GGA-PBEsol run on monoclinic Y2LuLaO6 [Pm, monoclinic] finished: formation energy referenced to the P2/m phases of LaYO3 and LuYO3 = 2.232 meV per atom